First-principles data

Calculations on Pb2SrS3 [P-3m1] with r²SCAN yield a direction-averaged hole mass mh (harmonic mean) of 0.307 m_0, an arithmetic mean of the Voigt and Reuss shear moduli of 31.99 GPa, a modulus of elasticity (Hill average) of 80.69 GPa, an elastic modulus C11 of 95.76 GPa and an elastic modulus C12 of 30.13 GPa.
With DD-RSH-CAM, we obtain for CdGaInO4 [R3m, rhombohedral] (same cell size and shape as InGaZnO4) a computed bandgap of 3.8 eV.
Calculations on RuSc2PbO6 [R3, rhombohedral] (+2% equibiaxial strain in (0001), other strain components zero) with SevenNet-l3i5 (machine-learned potential) (remark: without LO-TO splitting) yield a highest phonon wavenumber at q = 0 (without LO–TO splitting) of 564 cm⁻¹.
With HSE06, we obtain for Nb4Ti2CN5 [P3m1, trigonal] a ΔHf of -1.2 eV/atom.
Calculations on SnCaC4N4S4 [C2, monoclinic] with r²SCAN (remark: doubtful) yield a direction-averaged hole mass mh (harmonic mean) of 1.190 m_0.
Calculations on AlGa2ZnCa [I-4m2, tetragonal] (+3% equibiaxial strain in (001), other strain components zero) with LDA yield a near-Fermi-level density of states (DOS, window half-width ≈ 0.2 eV) of 0.253 states/eV per atom.
Calculations on Ni2YGe2 [I4/mmm, tetragonal] with LDA yield a computed bandgap of 0.0 eV.
Calculations on AlB4N5 [I-4, tetragonal] with HSE06 yield a computed minimum direct energy gap of 6.152 eV.